Simulation summary

Crystal, Space group, System, Theory, Remark, Result
elemental silicon, -, "copper–germanium defect pair (Cu_i–Ge_Si), overall spin moment 0 μB when the defect charge is +1, 1 μB when it is 0", DD-r2SCAN, such values missed their lab check, "Franck–Condon energy EFC in final charge state +1, from the ground-state geometry of initial charge state 0 0.01 eV; dimensionless Huang–Rhys coupling constant S for the defect relaxing in charge state +1 from its charge 0 geometry 0.28; 1D effective phonon energy ħΩ, charge +1, +1/0 CCD 35 meV; Franck–Condon energy EFC in final charge state 0, from the ground-state geometry of initial charge state +1 0.01 eV; dimensionless Huang–Rhys coupling constant S for the defect relaxing in charge state 0 from its charge +1 geometry 0.27; 1D effective phonon energy ħΩ, charge 0, +1/0 CCD 34 meV"
HfZrO4, Pc, "Ta on Hf's site next to interstitial H, net spin 0 μB at charge -2 and 1 μB at charge -3", DD-r2SCAN, such values missed their lab check, "Franck–Condon energy EFC in final charge state -2, from the ground-state geometry of initial charge state -3 0.83 eV; dimensionless Huang–Rhys coupling constant S for the defect relaxing in charge state -2 from its charge -3 geometry 21; 1D effective phonon energy ħΩ, charge -2, -2/-3 CCD 30 meV; Franck–Condon energy EFC in final charge state -3, from the ground-state geometry of initial charge state -2 0.76 eV; dimensionless Huang–Rhys coupling constant S for the defect relaxing in charge state -3 from its charge -2 geometry 19; 1D effective phonon energy ħΩ, charge -3, -2/-3 CCD 30 meV"
monoclinic gallia, -, "vacancy–carbon defect pair (Va_O–C_O), O sites: CN = 3 to Ga, d_avg = 1.91 Å, and CN = 4 to Ga, d_avg = 2.01 Å, M = 1 μB (q = +1), 0 μB (q = 0), metastable at q = 0", HISS, one charge is never the lowest (negative U); such values missed their lab check, "Franck–Condon energy EFC in final charge state +1, from the ground-state geometry of initial charge state 0 1.46 eV; dimensionless Huang–Rhys coupling constant S for the defect relaxing in charge state +1 from its charge 0 geometry 41; 1D effective phonon energy ħΩ, charge +1, +1/0 CCD 31 meV; Franck–Condon energy EFC in final charge state 0, from the ground-state geometry of initial charge state +1 1.12 eV; dimensionless Huang–Rhys coupling constant S for the defect relaxing in charge state 0 from its charge +1 geometry 34; 1D effective phonon energy ħΩ, charge 0, +1/0 CCD 27 meV"
monoclinic hafnium dioxide, -, "lithium–strontium defect pair (Li_i–Sr_Hf), overall spin moment 0 μB when the defect charge is +1, 1 μB when it is 0", DFT-HSE06, one charge is never the lowest (negative U); such values missed their lab check, "Franck–Condon energy EFC in final charge state 0, from the ground-state geometry of initial charge state +1 4.26 eV"
α-aluminium oxide, #167, "tungsten interstitial, net spin moment: 1 μB for charge +3, 2 μB for charge +2, metastable defect configuration for charge +3", DFT-HSE06, one charge is never the lowest (negative U); the same atoms are lower as another defect; such values missed their lab check, "Franck–Condon energy EFC in final charge state +3, from the ground-state geometry of initial charge state +2 1.12 eV; dimensionless Huang–Rhys coupling constant S for the defect relaxing in charge state +3 from its charge +2 geometry 13; 1D effective phonon energy ħΩ, charge +3, +3/+2 CCD 81 meV; Franck–Condon energy EFC in final charge state +2, from the ground-state geometry of initial charge state +3 1.14 eV; dimensionless Huang–Rhys coupling constant S for the defect relaxing in charge state +2 from its charge +3 geometry 13; 1D effective phonon energy ħΩ, charge +2, +3/+2 CCD 82 meV"
gallium(III) nitride, -, "vacancy–aluminum defect pair (Va_N–Al_Ga), overall spin moment 1 μB when the defect charge is +2, 0 μB when it is +1", HISS, one charge is never the lowest (negative U); the pair isn't bound at some charges; such values missed their lab check, "Franck–Condon energy EFC in final charge state +2, from the ground-state geometry of initial charge state +1 0.97 eV; dimensionless Huang–Rhys coupling constant S for the defect relaxing in charge state +2 from its charge +1 geometry 36; 1D effective phonon energy ħΩ, charge +2, +2/+1 CCD 24 meV; Franck–Condon energy EFC in final charge state +1, from the ground-state geometry of initial charge state +2 1.05 eV; dimensionless Huang–Rhys coupling constant S for the defect relaxing in charge state +1 from its charge +2 geometry 35; 1D effective phonon energy ħΩ, charge +1, +2/+1 CCD 27 meV"
baddeleyite (zirconium oxide), -, "technetium replacing zirconium, net spin moment: 2 μB for charge -3, 1 μB for charge -4, metastable defect configuration for charge -4", DFT-HSE06, one charge is never the lowest (negative U); the spin is unsure; one charge would lose its carrier to a band; from an extrapolated curve; such values missed their lab check, "Franck–Condon energy EFC in final charge state -4, from the ground-state geometry of initial charge state -3 1.07 eV; dimensionless Huang–Rhys coupling constant S for the defect relaxing in charge state -4 from its charge -3 geometry 33"
4H-carborundum, #186, "silicon–aluminum defect pair (Si_C–Al_Si), on the quasi-cubic site of C and the quasi-cubic site of Si, net spin 1 μB at charge 0 and 0 μB at charge -1", DD-r2SCAN, the pair isn't bound at some charges; such values missed their lab check, "Franck–Condon energy EFC in final charge state 0, from the ground-state geometry of initial charge state -1 0.42 eV; dimensionless Huang–Rhys coupling constant S for the defect relaxing in charge state 0 from its charge -1 geometry 7.6; 1D effective phonon energy ħΩ, charge 0, 0/-1 CCD 49 meV; Franck–Condon energy EFC in final charge state -1, from the ground-state geometry of initial charge state 0 0.46 eV; dimensionless Huang–Rhys coupling constant S for the defect relaxing in charge state -1 from its charge 0 geometry 7.4; 1D effective phonon energy ħΩ, charge -1, 0/-1 CCD 56 meV"
aluminium nitride, -, "rhenium replacing aluminum, overall spin moment 1 μB when the defect charge is +3, 2 μB when it is +2", DD-r2SCAN, such values missed their lab check, "Franck–Condon energy EFC in final charge state +3, from the ground-state geometry of initial charge state +2 0.78 eV; dimensionless Huang–Rhys coupling constant S for the defect relaxing in charge state +3 from its charge +2 geometry 11; 1D effective phonon energy ħΩ, charge +3, +3/+2 CCD 61 meV; Franck–Condon energy EFC in final charge state +2, from the ground-state geometry of initial charge state +3 0.81 eV; dimensionless Huang–Rhys coupling constant S for the defect relaxing in charge state +2 from its charge +3 geometry 12; 1D effective phonon energy ħΩ, charge +2, +3/+2 CCD 61 meV"
hexagonal lanthanum(III) oxide, #164, "silicon replacing lanthanum, overall spin moment 0 μB when the defect charge is +1, 1 μB when it is 0", DFT-HSE06, one charge is never the lowest (negative U); depends on the cell's size; from an extrapolated curve; such values missed their lab check, "Franck–Condon energy EFC in final charge state 0, from the ground-state geometry of initial charge state +1 0.89 eV; dimensionless Huang–Rhys coupling constant S for the defect relaxing in charge state 0 from its charge +1 geometry 29"
low quartz (silicon dioxide), -, "magnesium–fluorine defect pair (Mg_Si–F_O), overall spin moment 1 μB when the defect charge is +2, 0 μB when it is +1", DFT-r2SCAN, it has rearranged away from the named sites; the spin is unsure; one charge would lose its carrier to a band; from an extrapolated curve; such values missed their lab check, "Franck–Condon energy EFC in final charge state +2, from the ground-state geometry of initial charge state +1 1.03 eV; dimensionless Huang–Rhys coupling constant S for the defect relaxing in charge state +2 from its charge +1 geometry 24"